1. 4H-SiC (P63mc), vanadium (V, which isn't a vacancy) on Si's site next to interstitial H, 4H polytype, charge -2, spin 1, on the quasi-cubic site of Si, about Cs symmetry, nucleus: V with 1 H at 1.70 Å and 4 C at 2.05 to 2.10 Å, part of the defect and with the most spin: DD-PBE0 on HSE06 geometries (remark: not checked against measurements) ⁵¹V nuclear quadrupole coupling constant (NQCC) 7.64 MHz